DFT results

At the r2SCAN level, a freestanding [110]-oriented nanowire, 0.98 nm in diameter, of IrAl intermetallic (Pm-3m) (periodic Al12Ir12 cell of 24 atoms, current parallel to the wire, at 300 K) (remark: not checked against measurements) shows a ballistic conductance of 7.33 G₀, a ballistic conductance per cross-sectional area of 0.746 ×10¹⁵ S/m², a ratio to the bulk's ballistic conductance per area of 2.44 and a ratio to the bulk's conductivity (at the same constant relaxation time) of 1.67.

At the PBEsol on rescaled r²SCAN geometries level, a freestanding [110]-oriented nanowire, 0.48 nm in diameter, of gold (Fm-3m) (periodic cell of 3 atoms, current parallel to the wire, at 300 K) (remark: not checked against measurements) shows a ballistic conductance (Fermi level shifted by -0.2 eV) of 2.96 G₀, a ballistic conductance (Fermi level shifted by -0.1 eV) of 3.00 G₀, a ballistic conductance (Fermi level shifted by +0.1 eV) of 3.00 G₀ and a ballistic conductance (Fermi level shifted by +0.2 eV) of 3.01 G₀.